A sheet of In4Se3S (+4% biaxial strain in its plane) was studied in PET-OMAD-S (machine-learned potential), where its elastic strain energy equals 21.39 meV per atom and its mean in-plane stress (σ_xx + σ_yy)/2 (negative in compression) equals 2.312 N/m. Within SevenNet-0 (machine-learned potential), the Sc-Ir-Cu-Al compound Sc₄IrCuAl₂ (R3̄m, rhombohedral) (+0.5% biaxial strain in the (0001) plane) is found to have an elastic strain energy of 0.364 meV per atom and an average of the two in-plane principal stresses (tension taken as positive) of 0.634 GPa. Within CHGNet 0.3.0 (machine-learned potential), fergusonite NbLaO₄ (C2/c, monoclinic) (+1.5% biaxial strain in the (001) plane) is found to have an elastic strain energy of 1.051 meV per atom and an average of the two in-plane principal stresses (tension taken as positive) of 1.096 GPa. TaSF2 (P4/mmm) (-1% biaxial strain in the (001) plane) was studied in PET-MAD-S 1.6 (machine-learned potential), where its elastic strain energy equals 3.378 meV per atom and its average of the two in-plane principal stresses (tension taken as positive) equals -2.881 GPa.